MgHg2SeTe2 (space group P3m1) by PET-MAD-S 1.6 (machine-learned potential) → C44 6.90 GPa, Poisson's ratio ν_H in the Hill approximation 0.395, polycrystalline longitudinal sound velocity 2.837 km s⁻¹, isotropic aggregate V_S 1.183 km s⁻¹, Debye temperature derived from elastic moduli 124.5 K